Crystal, Space group, Theory, Remark, Energy relative to the Pmn21 ordering [meV/atom]
Cu2ZnSnS4, Pm, PET-OMat-S+D3(BJ) (machine-learned potential), -, 37.44
Cu3AsS4, Pc, WC, doubtful: it includes the strain energy of another functional's geometry, 41.51
SnSSe, Cmc21, B1WC, doubtful: it includes the strain energy of another functional's geometry, 9.012
AgInS2, Ama2, DFT (PBEsol), -, -26.39
ordered ZnS0.25Se0.75, Pmc21, DFT (PBEsol), -, 0.792